Calculated properties

We ran PBEsol on a barium dopant on a niobium site in ilmenite-type LiNbO3 (1 in every 8 substituted) and found that its calculated largest Eg near the Fermi energy is 2.353 eV and its calculated highest occupied to lowest unoccupied eigenvalue gap is 0.711 eV. In the lab, undoped LiNbO3 (R3c) shows an optical gap of 3.81 eV (powder, direct allowed Tauc fit, UV-Visible Tauc plot). We ran HSE06 on a neutral oxygen vacancy (next to 3 Ga) in ZnGa2GeO6 (P-3m1) (40 atoms per supercell) and found that its calculated largest Eg near the Fermi energy is 1.035 eV and its calculated highest occupied to lowest unoccupied eigenvalue gap is 1.035 eV. We ran HSE06 on BeZn3Te4 (P-4m2) and found that its calculated largest Eg near the Fermi energy is 2.632 eV and its calculated highest occupied to lowest unoccupied eigenvalue gap is 2.632 eV. We ran HSE06 on HfSnGe2O8 (C2/m) and found that its calculated largest Eg near the Fermi energy is 3.756 eV and its calculated highest occupied to lowest unoccupied eigenvalue gap is 3.756 eV.